First-principles data

DFT (r2SCAN) gives an O atom (bonded to 1 Ga and 2 Zn; to 1 Ga and 3 Zn without the defect; 3.80 Å from the defect) at interstitial H (charge -1; as a hydroxyl; nearest metals Zn at 2.2 Å, Ga at 2.4 Å, Ga at 2.6 Å, In at 2.7 Å and Ga at 3.1 Å) in glassy InGaZnO4 (remark: such values missed their lab check; a learned potential made the glass; the structure isn't a minimum in HSE06; metals trap two of the electrons, and in HSE06 such forms are almost never as stable as charge +1; includes a lasting rearrangement of the glass) an oxygen-17 quadrupolar coupling C_Q of 4.20 MHz and a ηQ of 0.69.